{"formula": "4H-silicon carbide", "sg": "No. 186", "case": "F–P complex (F_C–P_C), 4H polytype, charge 0, C1 symmetry, atom: the defect's F, with 1 Si as neighbours", "xc": "r2SCAN meta-GGA", "remark": "the structure may be metastable in r2SCAN", "on-site force constant along the stiffest axis (all other atoms fixed) [eV/Å²]": 36.2, "on-site IFC (intermediate axis, other atoms fixed) [eV/Å²]": 3.10, "on-site IFC (softest axis, other atoms fixed) [eV/Å²]": 2.24}
{"formula": "InGaZnO4", "sg": "P2/m", "case": "interstitial O, Ga and Zn ordered in rows, charge -2, C1 symmetry, atom: the defect's O, with 1 Ga and 3 Zn as neighbours", "xc": "r2SCAN meta-GGA", "remark": "the defect has a further local mode, which wasn't calculated; may depend on the cell's size and k-points", "on-site force constant along the stiffest axis (all other atoms fixed) [eV/Å²]": 21.0, "on-site IFC (intermediate axis, other atoms fixed) [eV/Å²]": 13.1, "on-site IFC (softest axis, other atoms fixed) [eV/Å²]": 10.1}